Calculated properties

Cu/BP (110) interface; r²SCAN with HSE06 band edges (remark: this method failed a lab check: a barrier's change between two contacts on one III–V crystal; this method failed a lab check: a barrier's change between two nitrides or other such compounds on Si or Ge); electron barrier: 1.26 eV; hole barrier: 0.685 eV
fcc Ag (111) contact on rhombohedral NaTmS₂ (0001); r²SCAN+rVV10 with HSE06 band edges (remark: this method failed a lab check: a barrier's change between two metals on one substrate; 4f levels left out); electron barrier: 2.41 eV; hole barrier: 0.754 eV
Fm-3m NbN(100) on Pnma Mg2SiO4(100); r²SCAN+rVV10 with HSE06 band edges (remark: this method failed a lab check: a barrier's change between two metals on one substrate); electron barrier: 1.87 eV; hole barrier: 4.91 eV
orthorhombic NiSi (111) contact on hexagonal Al₅C₃N (0001); r²SCAN+rVV10 with HSE06 band edges (remark: this method failed a lab check: a barrier's change between two metals on one substrate); electron barrier: 0.818 eV; hole barrier: 1.48 eV
I41/amd Sn(110) on P21/m HfSe3(001); r²SCAN+rVV10 with HSE06 band edges (remark: this method failed a lab check: a barrier's change between two metals on one substrate); electron barrier: 0.257 eV; hole barrier: 0.570 eV
Sn on Si(001); r²SCAN with HSE06 band edges; electron barrier: 0.658 eV; hole barrier: 0.461 eV; vs lab value: Sn on Si: Schottky barrier for electrons = 0.58 eV (100 to 200 K, n-type, polycrystalline contact, (111) and (100) faces, C-V)
P63/mmc Zn(0001) on F-43m CdTe(110); r²SCAN+rVV10 with HSE06 band edges (remark: this method failed a lab check: a barrier's change between two metals on one substrate); electron barrier: 0.343 eV; hole barrier: 0.948 eV
orthorhombic Pd₇Se₄ (010) contact on hexagonal BN (0001); r²SCAN+rVV10 with HSE06 band edges (remark: this method failed a lab check: a barrier's change between two metals on one substrate); electron barrier: 2.97 eV; hole barrier: 2.54 eV
Yb on CdTe(110); r²SCAN with HSE06 band edges (remark: this method failed a lab check: a barrier's change between two contacts on one III–V crystal; this method failed a lab check: a barrier's change between two nitrides or other such compounds on Si or Ge); electron barrier: -0.214 eV; hole barrier: 1.46 eV
cubic HfN (100) contact on chalcopyrite AgInTe₂ (110), lattice match 2; r²SCAN+rVV10 with HSE06 band edges (remark: this method failed a lab check: a barrier's change between two metals on one substrate); electron barrier: -0.144 eV; hole barrier: 0.940 eV
P4/mmm MnPt(001) on F-43m InP(100), fit 2; r²SCAN+rVV10 with HSE06 band edges (remark: this method failed a lab check: a barrier's change between two metals on one substrate); electron barrier: 0.590 eV; hole barrier: 0.792 eV
orthorhombic ScSi (010) contact on cubic AlAs (110); r²SCAN+rVV10 with HSE06 band edges (remark: this method failed a lab check: a barrier's change between two metals on one substrate); electron barrier: 0.858 eV; hole barrier: 1.12 eV